Relaxed structures from a DFT study of Er on Al's site in YAl3N4 (Cm)

They can include metastable forms and reference structures, such as a clean host or a free molecule. Learned potentials proposed many of the starting structures, and made any amorphous part.

A periodic cell (Al26ErN36Y9), relaxed in r2SCAN with forces of up to 0.28 eV/Å left:
72
Lattice="0 -9.8123 0 9.1326 0 5.0285 -8.6343 -4.9061 5.0669" pbc="T T T"
Y 0.038 -0.002 0.022
N 0.156 -4.902 1.318
N 0.15 -8.171 1.373
N 0.147 -1.636 1.375
Al 1.866 -4.902 2.05
Al 1.898 -8.125 2.058
Al 1.894 -1.683 2.056
Al -1.412 -8.158 2.391
Al -1.324 -4.902 2.439
Al -1.413 -1.643 2.395
N -1.446 -9.806 3.332
N 4.743 -8.179 3.378
N -1.214 -6.547 3.414
N 4.705 -4.901 3.429
N -1.215 -3.258 3.412
N 4.742 -1.623 3.376
N -4.711 -9.807 3.92
N 1.456 -7.98 3.905
N 1.272 -4.902 3.911
N 1.456 -1.823 3.904
N -4.604 -6.533 3.97
N 7.183 -6.548 3.981
N -4.606 -3.269 3.97
N 7.181 -3.255 3.982
Al 6.331 -8.184 4.435
Al 0.421 -6.5 4.429
Al 0.42 -3.304 4.428
Al 6.328 -1.619 4.435
Al -5.527 -11.464 4.469
Er 0.426 -9.807 4.54
Al -5.527 -8.15 4.468
Al -5.505 -4.902 4.471
Al 6.308 -4.903 4.478
Y -2.833 -9.809 5.039
Y 3.173 -4.903 5.017
Y -2.673 -13.07 5.057
Y 3.326 -8.133 5.054
Y -2.673 -6.544 5.058
Y 3.326 -1.674 5.055
N -2.544 -11.42 6.39
N 3.288 -9.809 6.361
N -2.545 -8.196 6.389
N 5.961 -8.159 6.446
N 3.355 -6.501 6.4
N -2.542 -4.902 6.387
N 3.355 -3.306 6.4
N 5.961 -1.643 6.446
N -5.784 -11.424 6.479
N -5.783 -8.193 6.478
N 0.1 -6.545 6.506
N -5.814 -4.902 6.502
N 6.039 -4.901 6.505
N 0.099 -3.258 6.503
N 0.086 -9.807 6.804
Al 5.032 -9.808 7.111
Al 5.055 -6.508 7.127
Al -0.845 -4.901 7.14
Al 5.054 -3.293 7.128
Al -0.879 -11.436 7.205
Al -0.879 -8.179 7.206
Al -4.03 -11.44 7.497
Al -4.03 -8.175 7.497
Al 1.868 -6.532 7.494
Al -4.043 -4.901 7.473
Al 1.867 -3.272 7.491
Al 1.889 -9.809 7.572
N 2.005 -11.478 8.504
N 2.004 -8.139 8.503
N 2.004 -4.901 8.485
N -1.395 -4.902 9.016
Y 0.495 -11.459 10.089
Y 0.494 -8.154 10.089

A periodic cell (Al26ErN36Y9, charge +2), relaxed in r2SCAN with forces of up to 0.26 eV/Å left:
72
Lattice="0 -9.8123 0 9.1326 0 5.0285 -8.6343 -4.9061 5.0669" pbc="T T T"
Y 0.049 -3.139 0.049
Y -0.065 -9.799 0.143
N 0.131 -4.807 1.304
N 0.188 -8.153 1.464
Al 2.173 -1.608 1.719
N 0.337 -1.541 1.724
Al 2.008 -7.948 2.039
Al 1.843 -4.814 2.061
Al -1.521 -8.018 2.296
Al -1.474 -1.724 2.435
Al -1.35 -4.857 2.452
N -1.695 -9.753 3.062
N 4.736 -8.143 3.373
N -1.208 -6.505 3.413
N 4.747 -4.89 3.425
N 4.62 -1.653 3.415
N -1.275 -3.255 3.507
Er 0.412 -9.667 3.709
N 1.57 -7.785 3.871
N -4.67 -6.555 3.942
N 1.249 -4.718 3.931
N -4.653 -3.292 3.94
N -4.586 -9.83 3.965
N 7.167 -9.842 4.01
N 7.232 -3.221 3.993
Al -5.49 -11.439 4.443
Al -5.505 -8.245 4.36
Al 6.327 -8.132 4.405
Al 0.438 -6.414 4.416
Al -5.537 -4.902 4.415
Al 6.352 -4.904 4.465
Al 6.242 -1.634 4.496
Al 0.265 -3.285 4.699
N 0.939 -11.334 4.955
Y -2.731 -6.565 5.005
Y 3.181 -4.974 4.986
Y -8.575 -11.415 5.069
Y -2.655 -9.843 5.054
Y 3.347 -8.21 5.111
Y -2.789 -3.327 5.107
Y 3.163 -1.709 5.129
N 0.443 -10.405 6.148
N -2.516 -11.472 6.391
N -5.763 -11.314 6.447
N 3.524 -9.904 6.418
N -5.745 -8.181 6.419
N -2.532 -8.187 6.399
N 5.951 -8.067 6.365
N 3.311 -6.535 6.415
N -2.566 -5 6.418
N 3.31 -3.394 6.409
N 6.017 -1.751 6.43
N -5.75 -14.619 6.513
N 0.103 -6.535 6.519
N 6.036 -4.907 6.487
N 0.05 -3.448 6.659
Al -0.819 -11.604 7.125
Al 5.019 -6.488 7.092
Al 5.026 -3.331 7.106
Al 5.256 -9.834 7.165
Al -0.901 -4.954 7.217
Al -1.001 -7.854 7.263
Al 1.986 -9.962 7.439
Al -4.003 -11.405 7.492
Al -4.023 -8.196 7.506
Al 1.842 -6.588 7.5
Al -4.014 -4.896 7.539
Al 1.837 -3.375 7.539
N 1.934 -8.296 8.433
N 2.022 -11.534 8.492
N 1.911 -5.002 8.6
N -1.358 -11.424 8.989

A periodic cell (Al26ErN36Y9, charge -2), relaxed in r2SCAN with forces of up to 0.13 eV/Å left:
72
Lattice="0 -9.8123 0 9.1326 0 5.0285 -8.6343 -4.9061 5.0669" pbc="T T T"
Y 0.041 -9.817 0.037
N 0.147 -8.123 1.303
N 0.151 -4.958 1.253
N 0.201 -1.645 1.384
Al 1.858 -8.107 2.059
Al 1.824 -4.912 2.052
Al 1.953 -1.69 2.053
Al -1.412 -8.133 2.335
Al -1.352 -4.964 2.36
Al -1.41 -1.661 2.369
Al 4.495 -6.546 2.494
N -1.454 -9.769 3.158
N -1.277 -3.342 3.226
N 4.764 -1.646 3.341
N 4.68 -8.219 3.435
N -1.236 -6.558 3.394
N 4.637 -4.887 3.486
N 1.4 -7.976 3.891
N 1.188 -4.854 3.904
N 1.573 -1.845 3.888
N -4.608 -9.827 3.96
N -4.578 -6.547 3.973
N -4.527 -3.277 4.003
N 7.187 -3.279 3.989
N 7.223 -0.012 3.982
Al 6.297 -8.178 4.431
Al 0.396 -6.495 4.402
Al 0.318 -3.179 4.4
Al 6.334 -1.642 4.426
Al -5.453 -11.47 4.511
Er 0.388 -9.957 4.519
Al -5.461 -8.187 4.492
Al -5.448 -4.9 4.507
Al 6.279 -4.933 4.466
Y -2.661 -9.905 5.038
Y 3.081 -4.882 5.037
Y -2.526 -13.013 5.063
Y -8.617 -8.17 5.065
Y 3.244 -8.157 5.072
Y -2.655 -6.559 5.069
Y 3.412 -1.681 5.083
N 3.346 -9.819 6.401
N -2.517 -8.238 6.389
N 5.95 -8.135 6.421
N 3.337 -6.502 6.4
N -2.518 -4.893 6.391
N 3.384 -3.32 6.44
N 5.954 -1.665 6.407
N -5.822 -11.424 6.517
N -2.708 -11.448 6.508
N -5.771 -8.216 6.471
N 0.111 -6.561 6.546
N -5.798 -4.896 6.508
N 6.015 -4.949 6.463
N 0.144 -3.342 6.658
N 0.142 -9.797 6.854
Al -0.901 -11.456 7.038
Al 5.11 -9.804 7.139
Al 5.043 -6.522 7.11
Al -0.854 -8.204 7.217
Al -0.836 -4.919 7.185
Al 5.103 -3.322 7.152
Al -4.023 -8.215 7.484
Al 1.892 -6.544 7.534
Al -4.031 -4.896 7.472
Al 1.902 -3.299 7.543
Al 1.931 -9.822 7.588
N 2.107 -11.485 8.514
N 2.064 -8.158 8.533
N 2.059 -4.929 8.544
N -1.49 -11.463 8.998
Y 0.482 -11.46 9.959

A periodic cell (Al26ErN36Y9, charge -1, atomic moments summing to 0.7 μB), relaxed in r2SCAN with forces of up to 0.24 eV/Å left:
72
Lattice="0 -9.8123 0 9.1326 0 5.0285 -8.6343 -4.9061 5.0669" pbc="T T T"
N 0.145 -4.908 1.331
N 0.153 -8.157 1.352
N 0.155 -1.657 1.356
Al 1.893 -8.113 2.058
Al 1.858 -4.908 2.062
Al 1.896 -1.701 2.06
Al -1.391 -8.154 2.392
Al -1.356 -4.906 2.431
Al -1.393 -1.659 2.391
N -1.379 -9.813 3.289
N 4.773 -8.149 3.364
N -1.25 -6.537 3.419
N 4.712 -4.906 3.422
N -1.248 -3.276 3.418
N 4.774 -1.664 3.362
N 1.417 -7.898 3.875
N 1.257 -4.908 3.916
N 1.422 -1.918 3.879
N -4.649 -9.81 3.952
N -4.611 -6.536 3.955
N 7.198 -6.542 3.969
N -4.61 -3.272 3.956
N 7.2 -3.267 3.97
Al 6.337 -8.176 4.439
Al 0.393 -6.481 4.426
Al 0.395 -3.334 4.426
Al 6.338 -1.635 4.436
Al -5.506 -11.456 4.47
Er 0.533 -9.816 4.505
Al -5.506 -8.165 4.47
Al -5.515 -4.904 4.45
Al 6.311 -4.905 4.47
Y -2.737 -9.811 5.008
Y 3.307 -8.186 4.986
Y 3.171 -4.903 5.01
Y 3.314 -1.62 4.989
Y -2.696 -13.082 5.071
Y -2.699 -6.54 5.071
Y -8.58 -4.908 5.092
N -2.533 -11.416 6.382
N 3.348 -9.809 6.421
N -2.533 -8.208 6.381
N 5.99 -8.156 6.445
N 3.346 -6.52 6.376
N -2.575 -4.905 6.416
N 3.343 -3.288 6.378
N 5.989 -1.652 6.444
N -5.778 -11.421 6.471
N -5.777 -8.205 6.47
N 0.088 -6.541 6.512
N -5.84 -4.906 6.46
N 6.019 -4.904 6.484
N 0.086 -3.27 6.512
N 0.114 -9.812 6.783
Al 5.064 -9.809 7.118
Al 5.041 -6.527 7.107
Al 5.04 -3.281 7.108
Al -0.865 -11.437 7.19
Al -0.864 -8.185 7.191
Al -0.867 -4.905 7.154
Al -4.023 -11.427 7.486
Al -4.023 -8.197 7.485
Al 1.877 -6.539 7.477
Al -4.103 -4.906 7.517
Al 1.874 -3.269 7.476
Al 1.918 -9.811 7.566
N 2.023 -11.476 8.505
N 2.023 -8.144 8.504
N 1.995 -4.904 8.465
N -1.39 -4.905 9.03
Y 0.508 -11.447 10.078
Y 0.508 -8.178 10.08

A periodic cell (Al26ErN36Y9, charge +1, atomic moments summing to 0.6 μB), relaxed in r2SCAN with forces of up to 0.29 eV/Å left:
72
Lattice="0 -9.8123 0 9.1326 0 5.0285 -8.6343 -4.9061 5.0669" pbc="T T T"
Y -0.028 -9.759 0.063
N 0.145 -4.769 1.319
N 0.195 -8.108 1.404
N 0.298 -1.529 1.581
Al 2.17 -1.652 1.832
Al 2.013 -7.918 1.989
Al 1.855 -4.778 2.066
Al -1.502 -8.004 2.283
Al -1.482 -1.684 2.362
Al -1.33 -4.804 2.466
N -1.597 -9.726 3.031
Er 0.551 -9.762 3.436
N 4.705 -8.197 3.399
N -1.212 -6.462 3.393
N 4.745 -4.934 3.435
N 4.639 -1.706 3.414
N -1.248 -3.16 3.513
N 1.534 -7.783 3.815
N -4.618 -6.548 3.949
N -4.646 -3.287 3.916
N -4.535 -9.835 3.953
N 7.212 -6.596 4.002
N 1.234 -4.662 3.963
N 7.174 -0.079 4.002
Al -5.454 -8.235 4.405
Al 6.292 -8.203 4.443
Al 0.43 -6.406 4.415
Al -5.512 -4.914 4.419
Al 6.265 -1.71 4.44
Al -5.46 -11.433 4.457
Al 6.342 -4.935 4.48
Al 0.239 -3.165 4.763
Y 3.02 -11.457 5.022
Y -2.551 -9.946 5.007
Y -2.684 -6.642 5.036
Y 3.18 -4.918 4.986
Y -8.599 -11.366 5.065
Y 3.281 -8.191 5.105
Y -8.592 -8.028 5.071
Y -2.792 -3.385 5.089
N 0.673 -10.941 5.259
N -2.546 -11.555 6.406
N -5.744 -11.297 6.448
N 3.441 -9.903 6.402
N -2.497 -8.305 6.364
N -5.71 -8.192 6.408
N 5.93 -8.093 6.392
N 3.333 -6.504 6.393
N -2.563 -5.042 6.417
N 3.284 -3.29 6.352
N 6.009 -1.737 6.403
N -5.76 -14.623 6.481
N 0.122 -6.615 6.495
N 6.029 -4.879 6.496
N 0.209 -10.135 6.662
N 0.041 -3.44 6.703
Al 5.183 -9.836 7.123
Al -0.812 -8.252 7.111
Al 5.034 -6.482 7.101
Al 5.003 -3.286 7.073
Al -0.895 -11.625 7.236
Al -0.889 -5.037 7.208
Al -4.013 -11.441 7.506
Al 1.974 -9.926 7.536
Al -3.975 -8.246 7.488
Al 1.866 -6.585 7.487
Al -4.02 -4.939 7.536
Al 1.859 -3.341 7.543
N 2.05 -11.529 8.539
N 2.011 -8.25 8.476
N 1.96 -4.985 8.544
N -1.373 -8.229 8.984

A periodic cell (Al26ErN36Y9), relaxed in r2SCAN with forces of up to 0.26 eV/Å left:
72
Lattice="0 -9.8123 0 9.1326 0 5.0285 -8.6343 -4.9061 5.0669" pbc="T T T"
N 0.092 -8.179 1.311
N 0.091 -1.642 1.312
N 0.173 -4.91 1.35
Al 1.789 -8.177 2.052
Al 1.868 -4.908 2.09
Al 1.788 -1.639 2.053
Al -1.317 -4.911 2.436
Al -1.343 -8.181 2.453
Al -1.342 -1.638 2.455
N -1.23 -9.814 3.449
N -1.176 -6.545 3.41
N 4.752 -4.91 3.409
N -1.175 -3.277 3.41
N 4.707 -7.951 3.615
N 4.708 -1.867 3.619
N 1.268 -8.186 3.922
N 1.269 -1.63 3.922
N -4.616 -9.814 3.986
N -4.653 -6.528 3.97
N 1.322 -4.908 3.961
N -4.654 -3.29 3.971
Al 0.39 -9.815 4.449
Al 6.357 -4.908 4.441
Al -5.512 -11.452 4.482
Al -5.514 -8.177 4.481
Al 6.331 -8.11 4.528
Al 0.417 -6.538 4.455
Al -5.579 -4.909 4.467
Al 0.417 -3.28 4.455
Al 6.331 -1.71 4.532
Y -2.687 -6.577 4.97
Y 3.271 -4.906 5.019
Y -2.688 -3.237 4.97
Y 9.077 -0.005 5.003
Y -8.587 -11.436 5.058
Y -2.697 -9.812 5.091
Y -8.585 -8.195 5.058
Y 3.15 -8.15 5.096
Y 3.148 -1.68 5.097
N -2.366 -4.908 6.197
N -2.556 -11.48 6.406
N 3.381 -9.819 6.391
N -2.558 -8.145 6.408
N 3.363 -6.513 6.405
N -6.013 -4.909 6.413
N 3.362 -3.31 6.408
N -5.82 -11.458 6.519
N 0.11 -9.815 6.497
N -5.819 -8.172 6.519
N 6.035 -8.173 6.538
N 0.151 -6.565 6.503
N 6.037 -4.909 6.493
N 0.153 -3.251 6.503
N 6.035 -1.647 6.542
Al -0.843 -11.46 7.14
Al 5.073 -9.816 7.143
Al -0.844 -8.169 7.14
Al 5.061 -6.535 7.13
Al -0.773 -4.907 7.091
Al 5.06 -3.284 7.131
Al -4.041 -11.409 7.52
Al 1.889 -9.815 7.491
Al -4.042 -8.222 7.522
Al 1.882 -6.541 7.495
Al 1.882 -3.278 7.498
Er -3.988 -4.909 7.56
N 2.023 -11.446 8.465
N 2.022 -8.184 8.464
N 1.944 -4.911 8.465
N -1.37 -11.434 9.016
N -1.369 -8.194 9.015
N -1.539 -4.909 8.957

A periodic cell (Al26ErN36Y9, charge +2), relaxed in r2SCAN with forces of up to 0.29 eV/Å left:
72
Lattice="0 -9.8123 0 9.1326 0 5.0285 -8.6343 -4.9061 5.0669" pbc="T T T"
Y -0.127 -9.812 0.121
N 0.158 -8.164 1.381
N 0.169 -4.906 1.39
N 0.158 -1.647 1.381
Al 1.863 -8.11 2.098
Al 1.876 -4.905 2.108
Al 1.861 -1.698 2.097
Al -1.305 -8.144 2.538
Al -1.339 -4.906 2.459
Al -1.307 -1.665 2.536
Er 5.011 -9.807 2.865
N 4.83 -4.905 3.327
N -1.239 -9.811 3.467
N -1.265 -6.498 3.517
N -1.264 -3.308 3.514
N 4.725 -7.867 3.72
N 4.727 -1.942 3.717
N -4.681 -6.605 3.836
N -4.676 -3.21 3.841
N 1.243 -8.166 3.932
N 1.247 -1.643 3.931
N -4.535 -9.813 3.988
N 1.331 -4.905 3.975
Al -5.478 -11.407 4.441
Al 0.384 -9.812 4.445
Al -5.48 -8.221 4.44
Al -5.486 -4.907 4.36
Al 6.403 -4.905 4.407
Al 0.394 -6.518 4.47
Al 0.397 -3.293 4.467
Al 6.364 -7.966 4.6
Al 6.366 -1.844 4.599
Y 3.331 -4.91 4.957
Y -2.863 -3.386 5.049
Y 3.111 -11.487 5.116
Y -8.533 -11.432 5.087
Y -8.533 -8.192 5.088
Y 3.108 -8.147 5.115
Y -2.873 -6.433 5.05
Y -2.642 -9.815 5.151
N -4.377 -4.915 5.952
N -2.548 -11.616 6.382
N 3.433 -9.816 6.402
N -2.547 -8.016 6.381
N 3.385 -6.489 6.373
N 6.061 -4.907 6.449
N 3.388 -3.333 6.375
N -5.787 -11.442 6.51
N 0.091 -9.813 6.477
N -5.787 -8.179 6.508
N 6.123 -8.168 6.522
N 0.189 -6.559 6.497
N -5.853 -4.902 6.468
N 0.19 -3.254 6.495
N 6.125 -1.646 6.522
Al -0.814 -11.487 7.128
Al 5.142 -9.813 7.14
Al -0.815 -8.14 7.127
Al 5.104 -6.552 7.066
Al 5.105 -3.263 7.068
Al -0.149 -4.907 7.355
Al -4.035 -11.42 7.506
Al 1.895 -9.815 7.476
Al -4.035 -8.203 7.505
Al 1.976 -6.595 7.511
Al 1.978 -3.221 7.51
N 1.776 -4.908 8.433
N 2.037 -11.415 8.46
N 2.036 -8.214 8.46
N -1.489 -4.903 8.805
N -1.3 -11.412 8.999
N -1.299 -8.21 8.998

A periodic cell (Al26ErN36Y9, charge -2), relaxed in r2SCAN with forces of up to 0.12 eV/Å left:
72
Lattice="0 -9.8123 0 9.1326 0 5.0285 -8.6343 -4.9061 5.0669" pbc="T T T"
N 0.049 -8.102 1.335
N 0.143 -4.911 1.345
N 0.047 -1.716 1.335
N 2.415 -9.815 1.436
Al 1.729 -8.15 2.097
Al 1.835 -4.909 2.09
Al 1.728 -1.666 2.096
Al -1.388 -8.158 2.459
Al -1.338 -4.91 2.453
Al -1.388 -1.66 2.46
N -1.222 -9.815 3.413
N -1.234 -6.532 3.449
N 4.739 -4.913 3.398
N -1.235 -3.287 3.447
N 4.754 -7.993 3.542
N 4.752 -1.831 3.545
N -4.683 -12.972 3.845
N -4.685 -6.659 3.841
N -4.605 -9.813 3.97
N 1.235 -8.161 3.959
N 1.27 -4.907 3.96
N 1.234 -1.653 3.957
Al -5.506 -11.419 4.448
Al 0.376 -9.813 4.447
Al -5.508 -8.209 4.448
Al 6.344 -4.91 4.428
Al 6.377 -8.166 4.485
Al 0.367 -6.531 4.513
Al 0.366 -3.285 4.512
Al 6.376 -1.655 4.487
Al -5.341 -4.907 4.561
Y 3.186 -8.176 5.021
Y -2.787 -6.459 5.021
Y 3.231 -4.904 4.991
Y -2.784 -3.361 5.024
Y 3.183 -1.64 5.02
Y -2.681 -9.816 5.055
Y -8.48 -4.91 5.14
N 3.384 -6.535 6.318
N -2.12 -4.91 6.339
N 3.385 -3.275 6.324
N -2.563 -11.489 6.375
N 3.365 -9.814 6.375
N -2.563 -8.143 6.374
N -5.834 -11.453 6.531
N 0.091 -9.815 6.48
N -5.834 -8.178 6.532
N 6.031 -8.187 6.49
N 0.255 -6.593 6.548
N 6.037 -4.908 6.473
N 0.253 -3.226 6.546
N 6.03 -1.63 6.492
Al -0.846 -11.485 7.113
Al 5.064 -9.815 7.122
Al -0.846 -8.146 7.114
Al 5.066 -6.573 7.085
Al 5.067 -3.243 7.087
Al -0.595 -4.91 7.194
Er -4.036 -4.912 7.371
Al -4.026 -11.417 7.505
Al 1.868 -9.815 7.463
Al -4.026 -8.219 7.505
Al 1.99 -6.556 7.521
Al 1.988 -3.261 7.522
N 2.02 -11.415 8.467
N 2.02 -8.215 8.468
N 2.068 -4.909 8.473
N -1.385 -11.431 8.988
N -1.386 -8.2 8.987
N -1.348 -4.911 9.069
Y 0.521 -11.425 10.058
Y 0.519 -8.207 10.058

A periodic cell (Al26ErN36Y9, charge -2, atomic moments summing to 1.2 μB), relaxed in r2SCAN with forces of up to 0.22 eV/Å left:
72
Lattice="0 -9.8123 0 9.1326 0 5.0285 -8.6343 -4.9061 5.0669" pbc="T T T"
Y 0.015 -6.516 0.042
Y 0.016 -3.304 0.043
N 0.105 -8.2 1.31
N 0.104 -1.62 1.31
N 0.115 -4.91 1.43
Al 1.803 -8.189 2.055
Al 1.836 -4.909 2.118
Al 1.802 -1.626 2.056
Al -1.328 -8.198 2.46
Al -1.422 -4.911 2.542
Al -1.327 -1.624 2.461
Er 4.628 -9.823 2.576
N 4.754 -4.913 3.324
N -1.19 -9.817 3.437
N -1.114 -6.614 3.432
N -1.116 -3.211 3.431
N 4.742 -7.871 3.568
N 4.739 -1.96 3.578
N 1.306 -8.191 3.927
N 1.303 -1.62 3.926
N 7.106 -0.002 3.915
N -4.699 -13.069 3.966
N -4.614 -9.814 4.017
N -4.699 -6.561 3.966
N 1.355 -4.906 3.999
Al 0.421 -9.812 4.449
Al 6.342 -4.909 4.378
Al -5.536 -11.439 4.49
Al -5.537 -8.191 4.491
Al 6.319 -8.106 4.518
Al 0.453 -6.551 4.48
Al -5.569 -4.909 4.457
Al 0.451 -3.264 4.479
Al 6.318 -1.713 4.521
Y -2.695 -6.493 4.917
Y -2.697 -3.318 4.92
Y 3.342 -4.909 5.02
Y 3.207 -11.408 5.07
Y -2.661 -9.811 5.062
Y 3.212 -8.222 5.065
N -2.376 -4.907 6.273
N -2.544 -11.496 6.352
N -2.548 -8.128 6.352
N 3.355 -6.534 6.393
N -5.993 -4.908 6.399
N 5.984 -4.908 6.388
N 3.355 -3.285 6.395
N -5.854 -11.449 6.509
N 0.093 -9.814 6.491
N 3.328 -9.814 6.511
N -5.853 -8.181 6.509
N 0.162 -6.566 6.512
N 0.163 -3.25 6.513
N 6.038 -8.168 6.552
N 6.038 -1.649 6.553
Al -0.854 -11.473 7.122
Al -0.856 -8.153 7.123
Al 5.045 -6.521 7.128
Al -0.772 -4.908 7.1
Al 5.044 -3.295 7.128
Al 5.048 -9.814 7.151
Al -4.034 -11.4 7.455
Al 1.83 -9.816 7.53
Al -4.036 -8.237 7.457
Al 1.89 -6.557 7.495
Al 1.89 -3.266 7.496
N 1.96 -4.912 8.447
N 1.975 -11.451 8.508
N 1.975 -8.184 8.507
N -1.359 -11.434 8.994
N -1.359 -8.195 8.994
Y 0.46 -4.909 10.047

A periodic cell (Al26ErN36Y9, charge -1, atomic moments summing to 0.7 μB), relaxed in r2SCAN with forces of up to 0.25 eV/Å left:
72
Lattice="0 -9.8123 0 9.1326 0 5.0285 -8.6343 -4.9061 5.0669" pbc="T T T"
N 0.089 -8.182 1.314
N 0.089 -1.637 1.316
N 0.168 -4.91 1.369
Al 1.788 -8.191 2.059
Al 1.867 -4.909 2.099
Al 1.788 -1.624 2.061
Al -1.336 -4.911 2.439
Al -1.344 -8.179 2.46
Al -1.343 -1.642 2.462
Er 4.594 -9.821 2.55
N -1.22 -9.815 3.44
N -1.187 -6.539 3.415
N 4.762 -4.913 3.386
N -1.19 -3.285 3.417
N 4.745 -7.906 3.594
N 4.741 -1.924 3.604
N 1.237 -8.165 3.922
N 1.232 -1.648 3.923
N -4.609 -9.815 4.002
N -4.649 -6.533 3.963
N 1.325 -4.907 3.971
N -4.651 -3.284 3.964
Al 0.397 -9.813 4.446
Al -5.577 -4.908 4.448
Al 6.358 -4.909 4.429
Al -5.51 -11.452 4.483
Al -5.51 -8.177 4.483
Al 6.334 -8.105 4.528
Al 0.41 -6.529 4.465
Al 0.408 -3.288 4.466
Al 6.332 -1.714 4.532
Y 3.148 -11.426 5.047
Y 3.154 -8.203 5.044
Y -2.691 -6.563 4.988
Y 3.292 -4.907 5.022
Y -2.693 -3.253 4.989
Y -8.586 -11.435 5.071
Y -2.678 -9.813 5.071
Y -8.585 -8.197 5.072
N -2.388 -4.908 6.231
N -2.541 -11.47 6.393
N -2.543 -8.156 6.395
N 3.362 -6.527 6.391
N -6.021 -4.908 6.372
N 3.363 -3.289 6.392
N -5.824 -11.457 6.517
N 0.117 -9.814 6.503
N 3.365 -9.814 6.452
N -5.824 -8.173 6.517
N 6.043 -8.172 6.543
N 0.143 -6.562 6.509
N 6.031 -4.91 6.478
N 0.144 -3.254 6.511
N 6.043 -1.644 6.545
Al -0.836 -11.457 7.139
Al 5.065 -9.815 7.143
Al -0.836 -8.17 7.141
Al 5.049 -6.545 7.118
Al -0.787 -4.908 7.105
Al 5.05 -3.272 7.119
Al -4.031 -11.403 7.504
Al 1.883 -9.815 7.512
Al -4.032 -8.233 7.506
Al 1.888 -6.548 7.482
Al 1.889 -3.272 7.484
N 1.95 -4.911 8.443
N 2.017 -11.455 8.483
N 2.016 -8.176 8.483
N -1.354 -11.428 9.013
N -1.353 -8.201 9.014
N -1.527 -4.909 8.977
Y 0.465 -4.91 10.065

A periodic cell (Al26ErN36Y9, charge +1, atomic moments summing to 0.6 μB), relaxed in r2SCAN with forces of up to 0.18 eV/Å left:
72
Lattice="0 -9.8123 0 9.1326 0 5.0285 -8.6343 -4.9061 5.0669" pbc="T T T"
Y -0.038 -9.812 0.044
N 0.138 -8.177 1.37
N 0.17 -4.906 1.402
N 0.139 -1.632 1.371
N 2.759 -9.807 1.876
Al 1.88 -4.904 2.113
Al 1.819 -8.139 2.166
Al 1.819 -1.667 2.167
Al -1.316 -8.156 2.527
Al -1.346 -4.907 2.462
Al -1.315 -1.653 2.527
N 4.838 -4.903 3.324
N -1.248 -9.811 3.485
N -1.271 -6.505 3.52
N -1.27 -3.306 3.518
N 4.774 -7.881 3.685
N 4.774 -1.927 3.689
N -4.565 -6.629 3.781
N -4.57 -3.194 3.793
N 1.202 -11.473 3.99
N -4.551 -9.814 3.971
N 1.202 -8.15 3.991
N 1.326 -4.906 3.986
Al -5.375 -4.913 4.172
Al -5.455 -11.436 4.417
Al -5.456 -8.191 4.414
Al 6.423 -4.905 4.405
Al 0.364 -9.812 4.485
Al 0.38 -6.512 4.495
Al 0.382 -3.302 4.494
Al 6.394 -8.027 4.574
Al 6.395 -1.785 4.576
Y 3.336 -4.908 4.958
Y 3.136 -11.468 5.068
Y -8.513 -11.434 5.095
Y -2.672 -9.807 5.141
Y -8.511 -8.19 5.098
Y 3.139 -8.163 5.064
Y -2.836 -6.403 5.101
Y -2.824 -3.403 5.097
N -4.721 -4.935 5.919
N 3.382 -6.506 6.348
N -2.532 -11.59 6.381
N 3.427 -9.815 6.386
N -2.532 -8.029 6.382
N 6.067 -4.907 6.419
N 3.386 -3.312 6.353
N -5.8 -11.464 6.52
N 0.102 -9.813 6.503
N -5.801 -8.158 6.52
N 6.125 -8.184 6.5
N 0.176 -6.542 6.532
N 0.177 -3.273 6.531
N 6.126 -1.632 6.505
Al 5.129 -6.577 7.023
Al 5.129 -3.239 7.029
Al -0.806 -11.474 7.142
Al 5.139 -9.813 7.12
Al -0.807 -8.15 7.143
Al -0.534 -4.908 7.185
Al -4.028 -11.423 7.505
Al 1.916 -9.814 7.481
Al -4.029 -8.194 7.505
Al 1.958 -6.555 7.497
Al 1.96 -3.263 7.5
Er -3.68 -4.904 7.789
N 2.052 -11.439 8.455
N 2.051 -8.191 8.454
N 1.994 -4.91 8.507
N -1.494 -4.905 8.879
N -1.281 -11.423 9.006
N -1.279 -8.199 9.007

A periodic cell (Al26ErN36Y9), relaxed in r2SCAN with forces of up to 0.19 eV/Å left:
72
Lattice="0 -9.8123 0 9.1326 0 5.0285 -8.6343 -4.9061 5.0669" pbc="T T T"
Y 0.035 -9.821 0.098
N 0.154 -4.907 1.339
N 0.143 -8.135 1.36
N 0.142 -1.684 1.361
Al 1.859 -8.165 2.072
Al 1.86 -4.907 2.081
Al 1.858 -1.649 2.072
Al -1.343 -8.166 2.46
Al -1.313 -4.908 2.467
Al -1.345 -1.649 2.46
N -1.209 -9.814 3.425
N 4.707 -8.183 3.444
N 4.72 -4.908 3.425
N 4.706 -1.631 3.444
N -1.212 -6.542 3.455
N -1.211 -3.273 3.454
N 1.312 -8.202 3.907
N 1.279 -4.907 3.948
N 1.311 -1.611 3.907
N -4.613 -9.811 3.99
N -4.69 -6.53 3.954
N -4.69 -3.284 3.955
N 7.152 -9.812 4.215
Al 0.414 -9.813 4.434
Al 0.423 -6.591 4.437
Al 0.423 -3.224 4.436
Al -5.519 -11.435 4.496
Al -5.522 -8.19 4.497
Al 6.295 -8.166 4.539
Al -5.572 -4.908 4.456
Al 6.325 -4.907 4.456
Al 6.297 -1.647 4.538
Y -2.757 -13.069 5.018
Y 3.196 -11.448 5.044
Y 3.198 -8.18 5.044
Y -2.757 -6.559 5.019
Y 3.209 -4.91 5.024
Y -2.682 -9.812 5.063
N -2.676 -4.908 6.343
N 0.262 -12.86 6.406
N -2.549 -11.463 6.397
N 3.367 -9.814 6.391
N -2.551 -8.163 6.396
N 0.261 -6.768 6.407
N 3.393 -6.537 6.366
N 3.394 -3.28 6.365
N -5.799 -11.448 6.525
N 0.116 -9.813 6.497
N -5.799 -8.179 6.526
N -5.871 -4.907 6.488
N 6.048 -4.907 6.512
N 6.014 -8.154 6.555
N 6.012 -1.659 6.553
Al -0.83 -11.408 7.109
Al 5.063 -9.813 7.149
Al -0.832 -8.219 7.108
Al 5.067 -6.53 7.128
Al 5.067 -3.283 7.129
Er -0.693 -4.907 7.202
Al -4.026 -11.455 7.518
Al 1.882 -9.814 7.491
Al -4.026 -8.172 7.518
Al 1.929 -6.608 7.473
Al -4.093 -4.907 7.509
Al 1.93 -3.206 7.473
N 1.889 -4.907 8.41
N 2.02 -11.426 8.498
N 2.018 -8.202 8.496
N -1.431 -11.456 9.001
N -1.433 -8.169 9
Y 0.496 -11.442 10.08
Y 0.495 -8.183 10.079
